Simulation summary

AlSe (#187), P on the Se site (site 2 of 2), 1 of 16 replaced / rev-vdW-DF2 / energy of substitution: 1.5 eV
ordered AlSe₀.₂₅S₀.₇₅ (#156), Cl on the Se site, 1 of 4 replaced / PBE+D3(BJ) / energy of substitution: 0.2 eV